formula	case	theory	remark	²⁵Mg Fermi contact term a<sub>iso</sub> [MHz]	anisotropic ²⁵Mg hyperfine coupling constant b (A∥ = a + 2b) [MHz]
MgO	defect pair of a Sc-on-Mg substitution and a vacancy on the O sublattice (Sc<sub>Mg</sub>–V<sub>O</sub>), charge 0, spin 1/2, about C2v symmetry, nucleus: Mg with 5 O at 2.10 to 2.12 Å, 4.08 Å from the atom with the most spin	r²SCAN on HSE06 geometries	the isotropic part lacks core polarization	8.22	0.42